Within RPBE, the Σ93 (825)[11-2] symmetric tilt grain boundary in fcc Ir (remark: not checked against measurements) is found to have an interfacial work of separation of 3.71 J m⁻².